intermetallic RuPt (space group P4/mmm), [100], [001] shear strain component = +6.75%
functional: PET-OMAD-S (machine-learned potential)
elastic strain energy: 40.12 meV atom⁻¹
shear stress τ: 13.54 GPa

chalcopyrite CdGeAs2 (space group I-42d)
functional: HSE06
theoretical E_g: 0.48 eV
experiment: band gap 0.53 eV (0 K)

intermetallic MgCdInBi (space group Pmmm), uniaxially strained by -2.4% along [001]
functional: HSE06
theoretical E_g: 0.00 eV

ordered Cd0.2Mg0.4Zn0.4S0.4Te0.6 (space group Cm)
functional: r²SCAN+rVV10
remark: doubtful
harmonic mean of the directional hole effective masses: 0.373 m₀

CrRu2Ga (space group Fm-3m)
functional: PBEsol
magnetic moment: 0.29 μB per atom

intermetallic NbRu2 (space group Fd-3m)
functional: SG4
density of states within about 0.2 eV of the Fermi energy: 1.199 states/eV per atom
G_H: 113.1 GPa
E_Hill: 299.4 GPa
elastic stiffness constant C11: 398.1 GPa
elastic stiffness constant C12: 226.0 GPa
elastic stiffness constant C44: 135.7 GPa

manganese thiochromite (space group P-1)
functional: PBEsol
formation energy from the elements: -0.71 eV atom⁻¹

In3AlAs2Sb2 (space group Cmm2), +1% uniaxial strain along [010], other dimensions held
functional: HSE06
theoretical smallest valence-to-conduction band gap at the same k-point: 0.440 eV
elastic strain energy: 0.911 meV atom⁻¹
uniaxial normal stress (compression negative): 0.963 GPa

RbTlHfF6 (rubidium thallium hafnium fluoride) (space group P312)
functional: vdW-DF3-opt2
remark: without LO-TO splitting
highest-frequency Γ mode without LO–TO splitting: 563 1/cm

intermetallic RuPt5 (space group C2/m)
functional: HSE06
wavenumber of the lowest-lying optical phonon at the Brillouin zone centre (negative if imaginary): 80.92 1/cm

Be2Pb5S4Se3 (space group R3m)
functional: PET-OMat-S (machine-learned potential)
remark: doubtful: it relaxed to a cell whose proportions differ from the given one's by over 8%
formation energy from the elements: -0.41 eV atom⁻¹

BaSr3Cu4Sb4 (space group C2/m)
functional: SevenNet-l3i5 (machine-learned potential)
G_H: 20.97 GPa
E_Hill: 54.62 GPa
highest Gamma-point phonon wavenumber of the calculated cell: 150.7 1/cm
enthalpy of mixing ΔH_mix from the P63/mmc end members BaCuSb and SrCuSb: 1.220 meV atom⁻¹
ν (Hill average): 0.302
aggregate compressional wave velocity V_P: 3.572 km/s